Compound; Symmetry; measured; Method; Result
gamma-Nb4N3; I4/mmm; NbN0.75 (alloy): resistivity 109 μΩ cm (300 K); r²SCAN; "a-axis resistivity at room temperature 33 μΩ·cm; ρc(300 K) 44 μΩ·cm"
O1-NiO2; P-3m1; -; r2SCAN+U+rVV10; formation energy -0.67 eV per atom